crystal & case & functional & result \\
\hline
vanadium(IV) oxide(R) & Sc at the vanadium position, 1 out of 8 & r2SCAN & density of electronic states g(E) within roughly 0.4 eV on either side of the Fermi level 0.374 states/eV per atom; spin polarization near the Fermi level 99.00 %; total magnetic moment per cell 6 μ_B; highest spin magnetic moment among all atomic sites 1.099 μ_B \\
cubic titanium trialuminide & Hg at the Al position, 1 out of 24 & HSE06 & density of electronic states g(E) within roughly 0.4 eV on either side of the Fermi level 0.424 states/eV per atom \\